{"compound": "K₂CeAg₂S₄", "space_group": "C2/m", "method": "a photodiode's simulation (drift-diffusion, with HSE06's gap and carriers and r2SCAN+rVV10's spectrum)", "remark": "for evenly absorbed light, since the calculation absorbs none", "photodiode bandwidth [GHz]": 0.099, "saturation current density [A/cm²]": 14.0}
{"compound": "PbBiO₂Br", "space_group": "I4mm", "method": "a photodiode's simulation (drift-diffusion, with HSE06's gap and AMSET on r2SCAN's bands)", "photodiode bandwidth [GHz]": 3.10, "bandwidth-efficiency product [GHz]": 1.70, "saturation current density [A/cm²]": 2750.1}